crystal, symmetry, system, theory, remark, result
bare W(110), -, "C atom (in C2H5; bonded to 3 H and C, and to W of the surface; one of 2 alike) of reacted AlEt3 (split into C2H5Al (on W) and 2 × C2H5 (on W)), coverage 0.88 per nm²", r²SCAN on r²SCAN+rVV10 geometries, other products may be lower, ground-state Bader charge of C -0.02 e; Bader charge of C with the core hole (hole charge included) -1.09 e; extra electrons in the adsorbate's Bader volumes with the core hole relative to the ground state (overestimate of charge transfer) 0.64; initial-state C 1s CLS range over like atoms (max − min) 0.09 eV
bare (110)-oriented molybdenum surface, -, "C atom (in C2H5; bonded to 2 H and C, and to 3 Mo of the surface) of reacted GaEt3 (split into C4H10Ga (on Mo) and C2H5 (on Mo)), coverage 0.89 per nm²", r²SCAN on r²SCAN+rVV10 geometries, other products may be lower, ground-state Bader charge of C -0.48 e; Bader charge of C with the core hole (hole charge included) -1.23 e; extra electrons in the adsorbate's Bader volumes with the core hole relative to the ground state (overestimate of charge transfer) 0.67
α-cristobalite SiO2(101) surface with 4.9 single silanol groups per nm², -, "C atom (bonded to 3 H and C; one of 4 alike) of intact adsorbed Hf(OEt)4, coverage 0.61 per nm²", r²SCAN on r²SCAN+rVV10 geometries, "at best metastable, as a reacted form is lower", ground-state Bader charge of C -0.05 e; Bader charge of C with the core hole (hole charge included) -1.10 e; extra electrons in the adsorbate's Bader volumes with the core hole relative to the ground state (overestimate of charge transfer) 0.05; initial-state C 1s CLS range over like atoms (max − min) 0.18 eV
bare (0001)-oriented ruthenium surface, -, "C atom (in C12H10Mo; bonded to 2 C and Mo, and to 2 Ru of the surface; one of 2 alike) of reacted Mo(C6H6)2 (split into C12H10Mo (on Ru) and 2 × H (on Ru)), coverage 0.99 per nm²", r²SCAN on r²SCAN+rVV10 geometries, other products may be lower, ground-state Bader charge of C -0.28 e; Bader charge of C with the core hole (hole charge included) -1.19 e; extra electrons in the adsorbate's Bader volumes with the core hole relative to the ground state (overestimate of charge transfer) 1.00; initial-state C 1s CLS range over like atoms (max − min) 0.07 eV
β-Si3N4(0001) with 6.0 NH2 and 6.0 NH per nm², -, "C atom (in C5HF6O2, which has no bond to the surface; bonded to H and 2 C) of reacted hexafluoroacetylacetone (enol) (split into C5HF6O2 (with no bond to the surface) and H (on N)), coverage 0.67 per nm²", r²SCAN on r²SCAN+rVV10 geometries, other products may be lower, ground-state Bader charge of C 0.03 e; Bader charge of C with the core hole (hole charge included) -1.23 e; extra electrons in the adsorbate's Bader volumes with the core hole relative to the ground state (overestimate of charge transfer) 0.08
"H/Si0.5Ge0.5(100)-(2×1) with two H per dimer, one on each atom", -, "C atom (in C2H5; bonded to 2 H and C, and to Si of the surface) of reacted C2H4 (turned into C2H5 (with H from the slab, on Si)), coverage 0.82 per nm²", r²SCAN on r²SCAN+rVV10 geometries, one random arrangement of the alloy; other products may be lower, ground-state Bader charge of C -0.60 e; Bader charge of C with the core hole (hole charge included) -1.35 e; extra electrons in the adsorbate's Bader volumes with the core hole relative to the ground state (overestimate of charge transfer) 0.30
bare Si(100) slab with p(2×2) dimer buckling, -, "C atom (bonded to H, 2 C and Zr; one of 5 alike) of intact adsorbed ZrCp(NMe2)3, coverage 0.85 per nm²", r²SCAN on r²SCAN+rVV10 geometries, "partly dissociated, with a bond stretched by over 18%; less sure, as electrons probably drifted into a level that the hole pulls down", Bader charge of C with the core hole (hole charge included) -1.30 e; extra electrons in the adsorbate's Bader volumes with the core hole relative to the ground state (overestimate of charge transfer) 0.34
hydroxylated alpha-phase Al2O3 (0001) with 15.3 × 10¹⁴ bridging OH groups per cm², -, "C atom (in C2H5S; bonded to 3 H and C) of the adsorbed product of the step OH* + EtSH → SEt* + H2O, coverage 0.73 per nm²", r²SCAN on r²SCAN+rVV10 geometries, the product may have lower forms, ground-state Bader charge of C 0.05 e; Bader charge of C with the core hole (hole charge included) -1.08 e; extra electrons in the adsorbate's Bader volumes with the core hole relative to the ground state (overestimate of charge transfer) 0.11
a-HfO2 (6.7 OH/nm²), -, "C atom (in C3H7Cl2Si; bonded to 3 H and C) of reacted Si(nPr)Cl3 (split into C3H7Cl2Si (on O) and Cl (on Hf)), coverage 0.84 per nm²", r²SCAN on r²SCAN+rVV10 geometries, "one small patch, and a learned potential made the glass; other products may be lower", ground-state Bader charge of C -0.03 e; Bader charge of C with the core hole (hole charge included) -1.09 e; extra electrons in the adsorbate's Bader volumes with the core hole relative to the ground state (overestimate of charge transfer) 0.10
4H-carborundum, -, "As–N complex (As(Si)–N(i)), 4H polytype, charge 0, on the Si site with 4 C at 1.89 to 1.90 Å, atom: C with 1 N at 1.42 Å, 2 Si at 1.85 to 1.86 Å and 1 As at 1.88 Å, 1.4 Å from the defect", r2SCAN meta-GGA, -, ground-state Bader charge of C -1.18 e; change in C Bader charge relative to the perfect crystal 1.55 e
CuAl2 (copper dialuminide), #140, "one C atom captured by the Cu monovacancy, C next to 5 Al", r2SCAN meta-GGA, -, q_Bader(C) -2.95 e; volume of the C atom's Bader basin 19.1 Å^3
a-InGaZnO4 (6.9 OH/nm²), -, "C atom (bonded to 2 H, C and Ga; one of 3 alike) of intact adsorbed GaEt3, coverage 0.86 per nm²", r²SCAN on r²SCAN+rVV10 geometries, "one small patch, and a learned potential made the glass; the surface is metastable, as it has a lower form", ground-state Bader charge of C -0.34 e; Bader charge of C with the core hole (hole charge included) -1.15 e; extra electrons in the adsorbate's Bader volumes with the core hole relative to the ground state (overestimate of charge transfer) 0.08; initial-state C 1s CLS range over like atoms (max − min) 0.27 eV